silver bismuth sulphide (space group R-3m, No. 166) was studied in r2SCAN, where its ε_s equals 90.8. Bi1 K1 (space group P4/mmm, No. 123) was studied in r2SCAN+rVV10, where its formation energy equals -0.43 eV/atom.